Calculated properties

trigonal Y2H2FBr3 in P3m1, trigonal, lattice fixed to that of Sc2H2FBr3 by HSE06+D3 => average nearest-neighbor distance ⟨dNN⟩ 2.357 Å, average Y-site bond length (3 nearest neighbors) 2.019 Å
rhombohedral ScZnGaO4 in R3m, rhombohedral, +2.4% biaxial strain parallel to (0001), zero out-of-plane strain by r²SCAN => average nearest-neighbor distance ⟨dNN⟩ 1.996 Å, minimum distance from Sc to its nearest neighbors 2.175 Å, d_max from Sc to its first coordination shell 2.188 Å
triclinic MnNi4Au in P-1, triclinic, lattice fixed to that of MnPd4Au by GGA-PBEsol => average nearest-neighbor distance ⟨dNN⟩ 2.641 Å, average Ni-site bond length (12 nearest neighbors) 2.753 Å
tetragonal Pt2Si3 in P-4c2, tetragonal, lattice fixed to that of Co2Si3 by r²SCAN => average nearest-neighbor distance ⟨dNN⟩ 2.251 Å, average distance from the Pt site to the atoms in its nearest-neighbour shell 2.356 Å